[DFT (r2SCAN)] Sn7Cr8La21C12 (R3m, rhombohedral): magnetisation = 0.012 T, spin polarisation at Fermi level = -40 %
[r2SCAN+rVV10] Pa2CeRb3Te6 (C2/m, monoclinic): magnetisation = 0.13 T, spin polarisation at Fermi level = 97 %